Calculated properties

Q: What does LAK give for Ca3HfTiO7 [I4mm, no. 107] (at 4 GPa)?
A: The computed electronic band gap is 2.40 eV.

Task: estimate the optPBE-vdW result for La12NiAuIn4 [P-62m, no. 189].
Answer: V/N 31.9 Å³ per atom

Q: What does PBEsol+SOC give for FeSi2 [C2/m, no. 12]?
A: The density of states within about 0.2 eV of the Fermi energy is 0.412 states/eV per atom.

Q: What does r2SCAN give for Ag2NiGeSe4 [I-4, no. 82] (ferromagnetic)?
A: The density of states within about 0.4 eV of the Fermi energy is 0.458 states/eV per atom, the electron spin polarization in an energy window around E_F is -46.42 % and the maximum spin magnetic moment on a single atom is 1.023 Bohr magnetons.

Q: What does LDA give for AlNF [C2/m, no. 12] (at the lattice parameters of InNF)?
A: The effective mass of electrons is 0.63 m₀.

Q: What does HSE06 give for Sn3PtSSe7 [Cm]?
A: The computed lowest direct bandgap is 1.214 eV.

Task: estimate the PBEsol result for CdVF6 [Fm-3m, no. 225] (ferromagnetic).
Answer: a 8.098 angstrom, mass per unit volume 3.469 g/cm^3 and mean distance to the closest neighbouring atom 1.887 angstrom

Task: estimate the TPSS result for PdAu [R-3m].
Answer: V/N 16.1 Å³ per atom

Task: estimate the SevenNet-l3i5 (machine-learned potential) result for Zr3CrSi4C8 [P1, no. 1].
Answer: G_VRH 59.85 GPa, polycrystalline Young's modulus (Hill) 161.7 GPa, Poisson's ratio ν_H in the Hill approximation 0.351, aggregate compressional wave velocity V_P 7.662 km s⁻¹, polycrystalline transverse sound velocity 3.670 km s⁻¹ and elastic-constant Debye temperature T_D 529.8 K

Task: estimate the PBEsol result for Pb3SnSeSTe2 [Pm] (Pm order with 20% unlike pairs).
Answer: E_f -0.41 eV/atom

Task: estimate the HSE06 result for BeCuGaSe3 [Cc].
Answer: mass per unit volume 5.169 g/cm^3, mean distance to the closest neighbouring atom 2.283 angstrom, a 6.681 angstrom, b lattice parameter 11.58 angstrom, c-axis lattice parameter 6.680 angstrom and lattice parameter β (conventional cell) 109.4 degrees

Task: estimate the optB88-vdW result for CsRb2PO4 [I-42m, no. 121].
Answer: effective mass of electrons 0.45 m₀